Calculated properties

When FeGeOTe (P2$_{1}$2$_{1}$2$_{1}$, no. 19) is calculated with r²SCAN, the largest spin moment within a sphere is 3.03 μB, the mean spin splitting in the top 1 eV of filled states is 0.025 eV, the mean spin splitting in the bottom 1 eV of empty states is 0.027 eV and the best other order less best altermagnet is 21 meV per magnetic atom.
We ran r²SCAN on BaCe2AgS5 (I4/mcm, no. 140) and found that its hole mass (in the ab plane) is 27 m_e.